Computed values

pyrite-type CdS2 (space group Pa-3), (001) surface, 9.4 Å film / PBE+rVV10L / ionization potential: 5.0 eV
CsGaS2-mC16 (space group C2/c), (001) surface, 16.6 Å film / r2SCAN (remark: doubtful: it includes the strain energy of another functional's geometry) / surface energy: 0.4 J/m2
rhombohedral ordered Cs$_{0.25}$K$_{0.75}$Cl (11$\bar{2}$0) (space group R$\bar{3}$m, #166), film thickness 6.9 Å / PBE / surface energy: 0.2 J/m2
CsRb3Au7Sn2 (space group R3m) / PET-OMat-S (machine-learned potential) / bulk modulus: 33 GPa
rhombohedral CdSnF$_{6}$ (space group R$\bar{3}$, #148), v$_{Cd}^{0}$, 32-atom supercell / PBE / net spin moment of the cell: 2.001 μB / largest spin moment on one atom: 0.193 μB
monoclinic ordered Si$_{1.5}$Ge$_{1.5}$N$_{4}$ (space group C2, #5) / r2SCAN / formation energy: -0.6 eV/atom
monoclinic KFeSe$_{2}$ (space group C2, #5) / r2SCAN / calculated widest gap near the Fermi level: 1.093 eV / calculated gap between filled and empty levels: 1.093 eV
tetragonal YCuAs$_{2}$ (100) (space group P4/nmm, #129), film thickness 3.9 Å / PBEsol / surface energy: 1.2 J/m2